compound, symmetry, case, theory, remark, surface formation energy [J/m^2]
SnGe3Se3Te, #8, "(010) surface plane, thickness t = 8.1 Å", r²SCAN, -, 0.25
VIr3, #194, "(0001) surface plane, thickness t = 6.5 Å", HSE06, doubtful: it includes the strain energy of another functional's geometry, 3.00
TiTaPtAl3, #38, "(110) surface plane, thickness t = 8.2 Å", r²SCAN, -, 2.15
InB2P2As, #156, "(11-20) surface plane, thickness t = 7.0 Å", r²SCAN, -, 0.44
Mg3Ir2PtIn3, P-62m, "(10-10) surface, 19.7 Å film", vdW-DF-C09, doubtful: it includes the strain energy of another functional's geometry, 1.54
RuIrO4, #109, "(110) surface plane, thickness t = 6.7 Å", r²SCAN, -, 2.16
Tl2MnSnCl6, R-3, "(11-20) surface, 11.1 Å film", r²SCAN, not the ground state, 0.12
ordered Mg0.5Zn0.5O, #33, "(100) surface plane, thickness t = 8.5 Å", BEEF-vdW, doubtful: it includes the strain energy of another functional's geometry, 1.22
K2HOBr, #11, "(100) surface plane, thickness t = 6.3 Å", PET-MAD-S 1.6 (machine-learned potential), -, 0.22
CsGeTaS5, #2, "(010) surface plane, thickness t = 13.2 Å", PET-MAD-S 1.6 (machine-learned potential), -, 0.26
MgZnGa, P-6m2, "(11-20) surface, 8.7 Å film", HSEsol, doubtful: it includes the strain energy of another functional's geometry, 0.95
La3Pt2Ge4, #12, "(010) surface plane, thickness t = 6.5 Å", HSE06, doubtful: it includes the strain energy of another functional's geometry, 1.21
PdAu4Ag3, #139, "(100) surface plane, thickness t = 8.1 Å", PBEsol, -, 1.27
ScCo2, #194, "(10-10) surface plane, thickness t = 4.1 Å", r²SCAN, -, 1.82
BaZn2Sb2, P4/nmm, "(100) surface, 5.0 Å film", PBEsol, -, 0.49
Pd4Te, #114, "(001) surface plane, thickness t = 11.5 Å", r²SCAN, -, 1.14